DFT results

Q: What does r2SCAN give for M23C6-type Mo2Cr21C6?
A: The C local moment is 0.02 μ_B.

Q: What does r2SCAN give for MnNi5Pt2 [Pbam]?
A: The Mn local moment is 3.74 μ_B and the Pt local moment is 0.33 μ_B.

Q: What does r²SCAN+U give for Na2Fe(PO4)F [Pbcn]?
A: The Fe local moment is 3.44 μ_B.

Q: What does r2SCAN give for YTaSn [P4/nmm]?
A: The Y local moment is 0.20 μ_B and the Ta local moment is 0.05 μ_B.

Q: What does r²SCAN+rVV10 give for MnFeSe4 [C2/m]?
A: The Mn local moment is 3.27 μ_B.

Task: estimate the r2SCAN result for Nb2Fe3Co [P6_3/mmc].
Answer: Nb local moment -0.09 μ_B, Fe local moment 2.62 μ_B and Co local moment 1.83 μ_B

Task: estimate the r2SCAN result for ScZr2Zn [P4mm].
Answer: Sc local moment 0.14 μ_B

Q: What does r2SCAN give for α-K3NiO2?
A: The Ni local moment is 0.81 μ_B and the O local moment is 0.09 μ_B.

Q: What does r2SCAN give for YNbFe10 [Pmmm]?
A: The Y local moment is -0.33 μ_B and the Nb local moment is -1.00 μ_B.

Q: What does r²SCAN+U give for AgZnNiF6 [C2/c]?
A: The Ag local moment is -0.56 μ_B and the Ni local moment is 1.69 μ_B.

Q: What does r2SCAN give for FeRuIrAl [F-43m]?
A: The Fe local moment is 3.32 μ_B, the Ru local moment is 0.53 μ_B and the Ir local moment is 0.38 μ_B.

Task: estimate the r2SCAN result for TlPbCu2F8 [I-4].
Answer: Tl local moment -0.05 μ_B

Task: estimate the r2SCAN result for Rb2Cu3RhF12 [R-3m].
Answer: Rh local moment 0.32 μ_B

Task: estimate the r²SCAN+U+rVV10 result for CsTiSnCl6 [C2].
Answer: Ti local moment 0.83 μ_B

Q: What does r²SCAN+U give for GdNi7O12 [Im-3]?
A: The Gd local moment is 6.94 μ_B and the O local moment is -0.10 μ_B.

Q: What does r²SCAN+U give for CuNiFe4O8 [C2/m]?
A: The Cu local moment is 0.67 μ_B and the Ni local moment is 1.65 μ_B.

Q: What does r2SCAN give for VRhPt2 [P4/mmm]?
A: The V local moment is 1.38 μ_B, the Rh local moment is -0.47 μ_B and the Pt local moment is -0.17 μ_B.

Q: What does r2SCAN give for Y5UN6 [C2/m]?
A: The U local moment is 0.91 μ_B.

Task: estimate the r2SCAN result for Sr2NiPt4Ga3 [P-4m2].
Answer: Ni local moment 0.49 μ_B

Task: estimate the r2SCAN result for Gd3MnB7 [Cmcm].
Answer: Mn local moment -1.80 μ_B

Task: estimate the r²SCAN+rVV10 result for RbGdP2S6 [P-1].
Answer: Gd local moment 6.99 μ_B

Q: What does r²SCAN+U give for CaBiCr2O6 [Pmn2_1]?
A: The Bi local moment is -0.04 μ_B and the Cr local moment is 2.23 μ_B.

Task: estimate the r²SCAN+U result for Ba4NiTc2O12 [R-3m].
Answer: Ni local moment 1.72 μ_B

Task: estimate the r²SCAN+U result for KTl2CeCl6 [P21/c].
Answer: Ce local moment 0.99 μ_B

Q: What does r²SCAN+U+rVV10 give for Cu(BF4)2 [C2/m]?
A: The Cu local moment is 0.81 μ_B.

Q: What does r²SCAN+U give for CeNiV2O8 [P-3m1]?
A: The Ni local moment is 1.70 μ_B.

Q: What does r²SCAN+U give for CaNp(PO4)2 [C2]?
A: The Np local moment is 2.68 μ_B.

Task: estimate the r²SCAN+rVV10 result for MnPd2O6 [P-31m].
Answer: Mn local moment 2.55 μ_B

Q: What does r²SCAN+rVV10 give for Rb2MgPu2S6 [C2/m]?
A: The Pu local moment is 4.01 μ_B.

Task: estimate the r2SCAN result for Hf6MnSn2 [P-62m].
Answer: Mn local moment 2.63 μ_B

Task: estimate the r²SCAN+rVV10 result for CsK6O2 [P-31m].
Answer: Cs local moment 0.05 μ_B and O local moment 0.03 μ_B

Q: What does r²SCAN+U give for K4NiF6 [R-3c]?
A: The Ni local moment is 1.75 μ_B and the F local moment is 0.03 μ_B.